Calculated properties

compound; space group; method; result
Cs3EuF7; Cm; r²SCAN; saturation magnetic polarisation Js 0.22 T
Pd3MnGe2; Pnma; r²SCAN; "saturation magnetic polarisation Js 0.51 T; spin polarization ratio at the Fermi level -25 %"
CeNiUO6; P-31c; r²SCAN+U; saturation magnetic polarisation Js 0.19 T
Ga3Ir4NiY2; P-4m2; r²SCAN; "saturation magnetic polarisation Js 0.049 T; spin polarization ratio at the Fermi level -27 %"
UPbNa2Cl8; P2/m; r²SCAN+U; saturation magnetic polarisation Js 0.065 T
NpMgNaBr6; P-31c; r²SCAN+U; saturation magnetic polarisation Js 0.16 T
Rh7Mg4La23; P63mc; r²SCAN; "saturation magnetic polarisation Js 0.013 T; spin polarization ratio at the Fermi level -1 %"
NpScAcO6; P-31c; r²SCAN; saturation magnetic polarisation Js 0.082 T
IrLaBa2; R3m; r²SCAN; "saturation magnetic polarisation Js 0.010 T; spin polarization ratio at the Fermi level 2 %"
Sn2MnHf6; P-62m; r²SCAN; "saturation magnetic polarisation Js 0.16 T; spin polarization ratio at the Fermi level 27 %"
Al2Cu4MnTi; P4/mmm; r²SCAN; "saturation magnetic polarisation Js 0.45 T; spin polarization ratio at the Fermi level 27 %"
IrNi2Zr; Pmmn; r²SCAN; "saturation magnetic polarisation Js 0.12 T; spin polarization ratio at the Fermi level -48 %"
OsK2Cs3O6; C2/m; r²SCAN; "saturation magnetic polarisation Js 0.050 T; spin polarization ratio at the Fermi level 100 %"
UCeBa2Se6; P21/c; r²SCAN+rVV10; "saturation magnetic polarisation Js 0.004 T; spin polarization ratio at the Fermi level -11 %"
AmTl3Se3; P21/m; r²SCAN+rVV10; "saturation magnetic polarisation Js 0.31 T; spin polarization ratio at the Fermi level 100 %"
PuBi2K3Se6; C2/m; r²SCAN+rVV10; saturation magnetic polarisation Js 0.16 T